DFT results

N on O's site in wurtzite ZnO (P63mc) (charge +1, 2 unpaired electrons, no free-carrier scattering, 1e20 defects/cm³) was studied in HSE06 (partly with r2SCAN force constants) + T-matrix and Boltzmann transport (remark: the same calculation in r2SCAN missed its lab check on dopants that give free carriers; leaves out scattering by the defect's spin or reorientation; from a small supercell, whose images affect the defect strongly; the longest shear waves are probably too slow), where its mean rate of pure mass-difference scattering of phonons by defects at 0.5 THz equals 9.8e-06 ns⁻¹ and its mean rate of pure mass-difference scattering of phonons by defects at 1 THz equals 0.00014 ns⁻¹.